dehydrated amorphous SiO2 with strained, exposed Si sites and 1.4 free OH/nm², C atom (in C11H13Hf; bonded to H, 2 C and Hf; one of 10 alike) of reacted HfCp2Me2 (split into C11H13Hf (on O) and CH3 (on Si)), adsorption density 0.69 nm⁻²
functional: r2SCAN ΔSCF on r2SCAN+rVV10 geometries
remark: its lab check passed, but had no case like this; one small patch, and a learned potential made the glass; the surface is metastable, as it has a lower form; other products may be lower
C 1s binding energy (referenced to the vacuum level of the adsorbate-free surface, calibrated to one measured line): 290.23 eV

Ru(0001)-p(2×2)-O (θ = 1/4, hcp sites), C atom (in C6H18N3Ti; bonded to 3 H and N; one of 6 alike) of the adsorbed product of the step Ti(NMe2)4 → Ti(NMe2)3* + NMe2*, adsorption density 0.99 nm⁻²
functional: r2SCAN ΔSCF on r2SCAN+rVV10 geometries
remark: its lab check passed, but had no case like this; the product may have lower forms; the hole is probably overscreened in this small cell; a charge-transfer final state, so the main line may lie higher
C 1s binding energy (referenced to the Fermi level, calibrated to one measured line): 286.02 eV

pristine molybdenum (110) substrate, C atom (bonded to H and 2 C, and to Mo of the surface; C-C 1.44 to 1.46 Å, C-surface Mo 2.46 Å) of intact adsorbed PhSH, adsorption density 0.89 nm⁻²
functional: PBEsol ΔSCF on r2SCAN+rVV10 geometries
remark: its lab check passed, but had no case like this; at best metastable, as a reacted form is lower
C 1s binding energy (referenced to the Fermi level, calibrated to one measured line): 284.96 eV

amorphous Al2O3 with 7.2 F atoms/nm², C atom (bonded to 3 H and C; one of 2 alike) of intact adsorbed acetylacetone (enol), adsorption density 0.90 nm⁻²
functional: PBEsol ΔSCF on r2SCAN+rVV10 geometries
remark: its lab check passed, but had no case like this; one small patch, and a learned potential made the glass; the surface is metastable, as it has a lower form
C 1s binding energy (referenced to the vacuum level of the adsorbate-free surface, calibrated to one measured line): 291.51 eV

pristine iridium (111) substrate, C atom (bonded to H, 2 C and Co; one of 5 alike) of intact adsorbed CoCp2, adsorption density 0.98 nm⁻²
functional: RPBE ΔSCF on r2SCAN+rVV10 geometries
remark: its lab check passed, but had no case like this; partly dissociated, with a bond stretched by over 18%
C 1s binding energy (referenced to the Fermi level, calibrated to one measured line): 284.05 eV

bare Si(100), with buckled dimers (p(2×2)), C atom (bonded to 3 H and O; one of 4 alike) of intact adsorbed Ti(OMe)4, coverage 0.85 per nm²
functional: PBEsol ΔSCF on r2SCAN+rVV10 geometries
remark: its lab check passed, but had no case like this; less sure, as electrons probably drifted into a level that the hole pulls down
C 1s binding energy (referenced to the vacuum level of the adsorbate-free surface, calibrated to one measured line): 291.75 eV

clean (110) surface of RuAl, C atom (bonded to O and Co) of intact adsorbed Co(CO)3(NO), adsorption density 1.00 nm⁻²
functional: RPBE ΔSCF on r2SCAN+rVV10 geometries
remark: its lab check passed, but had no case like this; at best metastable, as a reacted form is lower
C 1s binding energy (referenced to the Fermi level, calibrated to one measured line): 285.68 eV

pristine cobalt (0001) substrate, C atom (bonded to 3 H and C) of intact adsorbed EtOH, adsorption density 1.19 nm⁻²
functional: PBEsol ΔSCF on r2SCAN+rVV10 geometries
remark: the hole is probably overscreened in this small cell
C 1s binding energy (referenced to the Fermi level, calibrated to one measured line): 284.95 eV